Simulation summary

r2SCAN+rVV10 predicts that Ag16Cd7RuSi8Te8Se24 [Cm, #8] has a theoretical electronic band gap of 0.5 eV.

r2SCAN+rVV10 predicts that KLuGa2S5 [P-4m2, #115] has a ρ_calc of 4.24 g/cc and a cohesive energy E_c of 4.36 eV atom⁻¹.

DFT-r2SCAN gives the (01-11) surface of Sr9Lu3ScGa2O18 [P-3] an E_surf of 1.2 J/m².

DFT-r2SCAN predicts that Pb4PtIr3O14 [Pmna] has a K_0 of 175 GPa.

r2SCAN+U predicts that CuGe7V8O32 [Cm, #8] has an average volume per atom of 10 Å3/atom.

r2SCAN+U gives Ti18Ta2O41 [C2, #5] a magnetic moment of 0.0 μ_B/atom.

r2SCAN+rVV10 gives CdGaAlSe4 [I-4, #82] a G-modulus of 22 GPa and a Young's modulus of 55 GPa.

DFT-r2SCAN gives the ScCoRhGa(210) surface [F-43m, #216] a work function Φ of 3.8 eV.

DFT-r2SCAN predicts that AgMg2GaS4 [I-42m, #121] has a magnetic moment of 0.0 μ_B/atom.

G0W0@r2SCAN (with r2SCAN's spin-orbit coupling added) predicts that 2H beta-gallium selenide has a theoretical min. direct gap (G0W0, incl. SOC) of 2.20 eV and a theoretical offset of the smallest direct gap above the band gap in G0W0 with SOC of 0.00 eV.

DFT-PBEsol gives NbWCo2BC [Pmc2_1, #26] an average volume per atom of 10 Å3/atom.

r2SCAN+rVV10 predicts that GeTa2O6 [C2/c, #15] has an average volume per atom of 13 Å3/atom.

DFT-r2SCAN gives Sr2MgPt2 [Immm, #71] a K_0 of 64 GPa.

HSE06+D3 predicts that Mg7Ga8GeSe12S8 [P3m1, #156] has a formation enthalpy of -1.1 eV atom⁻¹.

DFT-r2SCAN gives Ce3Ga5O12 [Ia-3d] (remark: the magnetic order is undecided) a largest site-resolved magnetic moment of 0.93 Bohr magnetons and a magnetic polarization J of 0.14 T.

DFT-HSE06 gives Mn4VS5 [I4/m, #87] a theoretical electronic band gap of 2.7 eV.